First-principles data

r2SCAN+D3(BJ) run on 2H-niobium(IV) sulfide, +2% strain applied along the [11-20] axis finished: mean strain normal to the load axis = -0.491 %
hybrid DFT (HSE06) run on SrCuO6I in P312, +0.75% strain applied along the [1-100] axis finished: mean strain normal to the load axis = -0.239 %
DFT (r2SCAN) run on geikielite (MgTiO3) in R-3, -3% uniaxial strain along [0001] finished: mean strain normal to the load axis = 0.600 %
rev-vdW-DF2 run on 3R-tungsten(IV) sulfide in R3m, +1.2% strain applied along the [1-100] axis finished: mean strain normal to the load axis = -0.263 %